Simulation summary

LDA gives triclinic WSnTe₂Se₂ in No. 2 (remark: doubtful: it includes the strain energy of another functional's geometry) an excess enthalpy over a mechanical mixture of Imma WSnTe₄ and Imma WSnSe₄ of -2.86 meV/atom.
LDA predicts that monoclinic WSnTeSe₃ in No. 12 (remark: doubtful: it includes the strain energy of another functional's geometry) has an excess enthalpy over a mechanical mixture of Imma WSnTe₄ and Imma WSnSe₄ of -7.928 meV/atom.